Computed values

In the lab, ZnGa2Te4 (I-4) shows a band gap of 1.35 eV (defect chalcopyrite, 298 K).
Task: estimate the revPBE0 result for defect chalcopyrite ZnGa₂Te₄ (I-4, #82).
Answer: calculated minimum direct band gap 2.583 eV